* Zr5Ru3 in P4/mmm, #123: DFT (r2SCAN) K0 155 GPa
* MgCoZn in Imma: DFT (r2SCAN) K0 96 GPa
* Sc3Mn3Al7Si5 in P63/mmc: DFT (r2SCAN) K0 126 GPa
* LaY2Al in P4/mmm: DFT (r2SCAN) K0 42 GPa
* ordered Hf0.5Ti0.5N in P63/mmc, #194: DFT (r2SCAN) K0 266 GPa
* RuRh2IrGa4 in R-3m: DFT (r2SCAN) K0 226 GPa
* Y2MnNi3Ge4 in P-4m2, #115: DFT (r2SCAN) K0 119 GPa
* Cu3RuO6 in R-3, #148: DFT (r2SCAN) K0 172 GPa
* Ca2YCu2Al7 in R-3m, #166: DFT (r2SCAN) K0 78 GPa
* SrZrPt2 in P4/mmm, #123: DFT (r2SCAN) K0 96 GPa
* Zr2FeCo2 in Immm: DFT (r2SCAN) K0 144 GPa
* La6Ge2PS3 in C2/m, #12: r2SCAN+rVV10 K0 72 GPa
* RhPdSn in P63/mmc, #194: DFT (r2SCAN) K0 176 GPa
* CaIr2Sn2 in P4/nmm, #129: DFT (r2SCAN) K0 121 GPa
* Mn2FeB2 in P4/mbm, #127: DFT (r2SCAN) K0 220 GPa
* AgScSnSe3 in Cmcm, #63: DFT (r2SCAN) K0 40 GPa